DFT results

Crystal	Space group	Case	Method	Mean atomic volume [Å3/atom]
Sc2AlN3	Immm	+1.2% uniaxial strain along [010]	DFT (PBEsol)	10.4